harmonic transition-state theory on RPBE//rev-vdW-DF2 run on the reaction Ir(Me-amd)(CO)2* → Ir(Me-amd)(CO)* + CO* on Si-terminated IrSi(011) (axes b < a < c), Me-amd: N,N'-dimethylacetamidinate finished: log10 of the forward rate constant in s⁻¹ (200 °C) = 8.5, log10 of the forward rate constant in s⁻¹ (300 °C) = 9.4, log10 of the forward rate constant in s⁻¹ (400 °C) = 10.1, log10 of the backward rate constant in s⁻¹ (300 °C, per site at unit coverages) = 4.4, log10 of the reaction probability per collision from the gas (300 °C) = -0.2
ωB97M-V//ωB97X-D3(BJ) run on the gas-phase dissociative electron attachment e⁻ + SnH2(PMe3) → SnH(PMe3)⁻ + H (remark: not checked against measurements; a ground state's spin is unsure) finished: thermochemical threshold energy at 0 K = 2.33 eV
DFT (PBEsol) run on OH-terminated α-Al₂O₃(0001) with 15.3 bridging OH nm⁻², band of the O-H stretch of hydrogen-bonded OH bonded to two Al and Hf (2 modes per cell) at the reacting site before the step O-HfCl3* + H2O → O-HfCl2(OH)* + HCl (earlier: HfCl4 binds at O-H and loses Cl as HCl), slab model with a cell area of 1.4 nm² (remark: not checked against measurements; rough, from few k-points) finished: infrared intensity (per cell, summed over both in-plane directions) = 2200 km/mol
B2GP-PLYP-D3(BJ)//ωB97X-D3(BJ) run on gaseous PdOBr, name: bromooxopalladium (remark: not checked against measurements) finished: vertical ionization energy = 10.18 eV, vertical electron affinity = 3.63 eV, adiabatic electron affinity = 3.70 eV, anion vertical detachment energy = 3.83 eV
ωB97M-V//ωB97X-D3(BJ) run on gaseous ZrF4(C2H4), name: (ethylene)tetrafluorozirconium (remark: not checked against measurements) finished: vertical ionization energy = 11.62 eV, adiabatic ionization energy (the cation is in loosely held pieces) = 10.12 eV, adiabatic electron affinity = 1.15 eV, anion vertical detachment energy = 2.61 eV
PBE0-D3(BJ) run on gas-phase reaction ZrF → Zr + F (remark: a ground state's spin is unsure) finished: Zr-F distance to the leaving ligand in the reactant = 1.853 Å, total Wiberg-Mayer bond order to the leaving ligand = 1.05, relaxed force constant of the bond that breaks = 441 N/m, Bader charge on the leaving ligand in the reactant = -0.70 e, electronic dissociation energy to unrelaxed fragments = 619 kJ/mol
PW6B95-D3(BJ)//ωB97X-D3(BJ) run on the gas-phase oxidative addition Rh(hfac)(CO) + NH3 → RhH(hfac)(NH2)(CO), hfac: hexafluoroacetylacetonate (remark: the same calculation in ωB97M-V missed its lab check on transition metals' reaction enthalpies) finished: reaction enthalpy at 298 K = -26.3 kJ/mol
DFT (PBEsol) run on tetragonal (P42/nmc) ZrO₂ doped with Al on 6.25% of the cation sites, with compensating vacancies on 1.56% and uncompensated vacancies on 1.56% of the O sites, fully relaxed, single Zr₃₀Al₂O₆₂ SQS (remark: the same calculation in r2SCAN+rVV10 missed its lab check) finished: mean static permittivity (at fixed strain) = 43.9, lowest principal static permittivity (at fixed strain) = 21.3, middle principal static permittivity (at fixed strain) = 50.4, highest principal static permittivity (at fixed strain) = 59.9
r2SCAN-D4//PBE0-D3(BJ) run on gaseous Mn(EtCp)2 (remark: a ground state's spin is unsure) finished: energy of the sextet relative to the doublet = 35.3 kJ/mol
optB88-vdW//r2SCAN+rVV10 run on a-SiO₂ slab with 4.1 surface OH per nm², reaction O-[C3H9Si]* + HfCp2Me2 → O-Hf(C5H5)2Me* + [C3H9Si]Me (HfCp2Me2 = bis(cyclopentadienyl)dimethylhafnium) at a full inhibitor layer of (dimethylamino)trimethylsilane (bound by SiMe3(NMe2) + H* → SiC3H9* + C2H7N; 2.8 per nm²), 1.45 nm² periodic slab model (remark: not checked against measurements; one patch of a glass that a learned potential made; the slab has a lower form) finished: reaction energy (from the separated reactants to the adsorbed products) = -0.43 eV, reaction energy (from the separated reactants to the separated products) = -0.74 eV
PBEsol + Boltzmann transport with a constant mean free path run on δ-gallium in R3̄m, relaxed using the r2SCAN functional (remark: the same calculation in r2SCAN missed its lab check; the mean Hall coefficient's sign depends on the scattering that is assumed) finished: ordinary weak-field Hall coefficient at 295 K (negative if electron-like) (field along a) = 0.170 ×10⁻¹⁰ m³/C, ordinary weak-field Hall coefficient at 295 K (negative if electron-like) (field along c) = -0.563 ×10⁻¹⁰ m³/C, ordinary weak-field Hall coefficient at 295 K (negative if electron-like) (averaged over directions) = -0.074 ×10⁻¹⁰ m³/C
DFT (PBEsol) run on Hf-substituted perovskite SrTiO₃ (3 Hf on Ti sites per 8 formula units), constant-strain, single-domain values at 0 K for one stress-free quasirandom P1 structure, pseudocubic axes ordered a ≤ b ≤ c (remark: the same calculation in r2SCAN+rVV10 missed its lab check; the cell is polar, so this may be a frozen ferroelectric's response; omits the quantum motion that keeps real SrTiO3 non-polar) finished: mean static permittivity = 66.0, static permittivity along a = 67.9, static permittivity along b = 69.9, static permittivity along c = 60.2
hybrid DFT (HSE06) run on ferroelectric orthorhombic hafnia, oxygen–hafnium divacancy (V_O–V_Hf), charge -1, spin 1/2, on the O site with 3 Hf at a mean 2.10 Å, about C1 symmetry, nucleus: Hf with 7 O at 2.03 to 2.25 Å, 2.08 Å from the atom with the most spin (remark: this charge is never the stable one; the electron may be partly the host's own) finished: net spin on the atom (in its Voronoi cell) = -0.014 electrons, net s spin on the atom (in its PAW sphere) = -0.001 electrons, net p spin on the atom (in its PAW sphere) = -0.001 electrons, net d spin on the atom (in its PAW sphere) = -0.014 electrons
DFT (LDA) run on monoclinic (P21/c) ZrO2 with Sm on 6.25% of the cation sites and compensating vacancies on 1.56% of the O sites, stress-free, one quasi-random Zr30Sm2O63 cell (remark: not checked against measurements) finished: shortest edge of the pseudocubic cell = 5.132 Å, middle edge of the pseudocubic cell = 5.189 Å, longest edge of the pseudocubic cell = 5.279 Å
rev-vdW-DF2 run on isolated Zr adatom on the clean p(2×2) buckled-dimer Si(100) surface (remark: the same calculation in r2SCAN+rVV10 missed its lab check on metal adatoms) finished: adsorption energy from the free atom (negative if bound) = -6.423 eV
rev-vdW-DF2//r2SCAN+rVV10 run on bare W(110), reaction HfCp(NMe2)3 → Hf(C5H5)(NMe2)2* + NMe2* (HfCp(NMe2)3 = (cyclopentadienyl)tris(dimethylamido)hafnium) at a full inhibitor layer of diethyl sulfide (bound by Et2S → C2H5S* + C2H5*; 2.7 per nm²), 1.48 nm² cell (remark: not checked against measurements; from a constrained structure, not a true saddle; the inhibitors move aside, over an unknown barrier) finished: transition-state energy (relative to the separated reactants) = 2.10 eV, activation barrier (from the adsorbed state) = 2.73 eV, shift of the transition-state energy by the inhibitor (inhibited less uninhibited surface, each at its best site) = 4.48 eV
ωB97M-V/SMD//B3LYP-D4 with no outer waters run on the aqueous equilibrium [Hg(H2O)6]²⁺ + NH3 ⇌ [Hg(NH3)(H2O)5]²⁺ + H2O (remark: this method missed its lab check; the method's mean absolute error on like measurements is 8.1 log units) finished: log10 of the binding constant at 25 °C = 10.2, standard Gibbs energy of reaction at 25 °C = -58.3 kJ/mol
r2SCAN+rVV10 run on a free-standing (110) film of 4 cation layers cut from rutile (P42/mnm) GeO2, in-plane lattice relaxed, with areas as cut, bare (remark: not checked against measurements) finished: lower principal in-plane strain from the bulk's lattice (positive if tensile) = -1.59 %, higher principal in-plane strain from the bulk's lattice (positive if tensile) = 1.02 %, energy gained by relaxing the in-plane lattice = 12.4 meV per cation
CCSD(T)//ωB97X-D3(BJ) run on MoOBr₃⁺ formation from gas-phase MoOBr₄ (e⁻ + MoOBr₄ → MoOBr₃⁺ + Br + 2e⁻) (remark: not checked against measurements; some of this molecule's thresholds have a large triples correction) finished: thermochemical threshold energy at 0 K = 9.63 eV
DFT (r2SCAN) run on O vacancy near the a-Al₂O₃/ZnO(112̄0) interface, 5.3 Å into the amorphous Al2O3 from interface 1, total charge +1, reaction: H in the O vacancy → the vacancy + H on a nearby anion (remark: one path at one site in one model; not checked against measurements) finished: forward barrier = 3.04 eV
ωB97M-V//ωB97X-D3(BJ) run on breakup of the free negative ion CF₃NO⁻ into CF₃N⁻ and O fragments, parent molecule: trifluoronitrosomethane (remark: not checked against measurements) finished: dissociation energy at 0 K = 4.44 eV
ωB97M-V/SMD//B3LYP-D4 run on the third transition state in the aqueous cleavage of the Si-O bond of Si(OH)3-OTi(OH)3 (a cluster model of a silicate of Ti) by HF with H3O⁺, 3 further explicit waters, etchant at 1 mol/L, its parts already together, associative path; at this point: H transfer finished: Si-O Wiberg bond order (bond to the leaving group) = 0.48, intrinsic atomic orbital charge on the central Si = 1.93 e, intrinsic atomic orbital charge on the leaving O = -0.83 e
r2SCAN+rVV10 run on Ge(110), with one H on each top Ge atom, etch step (*Ge)(*GeH)2GeH + HF(g) → (*Ge)(*GeH)2GeF + H2(g) (HF replacing H), 1.36 nm² cell (remark: its k-points omit Γ, so the gap may be too wide) finished: lowest unoccupied level of the slab (after the step, with any gaseous product gone, relative to vacuum) = -3.05 eV
DFT (r2SCAN) run on single interstitial Mo atom in a-TiN, largest interstitial voids as initial sites, relaxed, arithmetic mean over sites (remark: a learned potential made the glass) finished: Bader charge of Mo (at the easiest hop's saddle) = 0.73 e, Bader volume of Mo (at the easiest hop's saddle) = 15.9 Å³, magnetic moment of Mo (at the easiest hop's saddle) = 0.0 μB, distance from Mo to its nearest atom (at the easiest hop's saddle) = 2.04 Å
DFT (r2SCAN) run on a-InGaZnO₄ (low density, 5.24 g/cc), O atom (bonded to 2 In, 1 Ga and 1 Zn; 3.17 Å from the defect) (the lower in coupling of 2 such) at an O vacancy (charge +2; the missing O was bonded to 2 Ga and 1 Zn; nearest metals Zn at 2.3 Å, Ga at 2.5 Å, Ga at 2.7 Å, In at 3.3 Å and Ga at 3.8 Å) (remark: such values missed their lab check; a learned potential made the glass; includes a lasting rearrangement of the glass) finished: quadrupole coupling C_Q of ¹⁷O = -3.35 MHz, field-gradient asymmetry η = 0.56
DFT (r2SCAN) run on rock salt-type AlN:Mg,Hf (25% Mg, 25% Hf, relative to all cations), fully relaxed, single Al₂₄Mg₁₂Hf₁₂N₄₈ SQS (remark: the same calculation in HSE06 missed its lab check) finished: theoretical band gap (counting any defect levels) = 1.96 eV
hybrid DFT (HSE06) run on anatase titania, Ir-for-Ti substitution (remark: spin-orbit coupling matters here, and is left out; less sure for a partly filled d or f shell; the host's gap is unsure) finished: transition level above valence band (+4/+3) = 0.50 eV, transition level below conduction band (+4/+3) = 3.19 eV, transition level above valence band (+3/+2) = 0.77 eV, transition level below conduction band (+3/+2) = 2.91 eV, transition level above valence band (+2/+1) = 1.67 eV, transition level below conduction band (+2/+1) = 2.02 eV
HSE06-D3(BJ)//r2SCAN+rVV10 run on amorphous WO3 with 4.1 OH per nm² (a model of tungsten's native oxide), reaction O-H* + MoOCl4 → O-MoOCl3* + HCl, 1.46 nm² cell (remark: not checked against measurements; one patch of a glass that a learned potential made) finished: reaction energy (from the separated reactants to the adsorbed products) = -0.69 eV, reaction energy (from the separated reactants to the separated products) = -0.51 eV, desorption energy of the gaseous product = 0.19 eV
PBE0-D3(BJ)//ωB97X-D3(BJ) run on gas-phase dissociative ionization e⁻ + W(NtBu)(NMe2) → W(NtBu)⁺ + NMe2 + 2 e⁻ (remark: not checked against measurements; a ground state's spin is unsure) finished: thermochemical threshold energy at 0 K = 9.92 eV
RPBE on rescaled r2SCAN geometries run on Ta in Im-3m, free-standing 2.34 nm thick (110) film, 10 atomic layers, 300 K, current along [1-1-1] (remark: not checked against measurements) finished: ballistic conductance per width = 41.9 G₀/nm, ballistic conductance per cross-sectional area = 1.37 ×10¹⁵ S/m², ratio to the bulk's ballistic conductance per area = 0.813, ratio to the bulk's conductivity (at the same constant relaxation time) = 0.655
PBE0-D3(BJ)//ωB97X-D3(BJ) run on gaseous BMe2(NSi2H6), name: (disilylamino)dimethylborane finished: vertical ionization energy = 9.70 eV
rev-vdW-DF2//r2SCAN+rVV10 run on β-Si₃N₄(0001) with 6.0 OH/nm² and 6.0 NH/nm², reaction C3H9Si* + H2 → C3H10Si + H* at a full inhibitor layer of (dimethylamino)trimethylsilane (bound by SiMe3(NMe2) + H* → SiC3H9* + C2H7N; 2.0 per nm²), 1.50 nm² periodic slab model (remark: r2SCAN+rVV10 missed its lab check on layers' densities and losses; the slab has a lower form) finished: activation barrier (from the adsorbed state) = 2.55 eV, transition-state energy (relative to the separated reactants) = 2.52 eV, reaction energy (from the separated reactants to the adsorbed products) = 0.97 eV, reaction energy (from the separated reactants to the separated products) = 1.36 eV, desorption energy of the gaseous product = 0.39 eV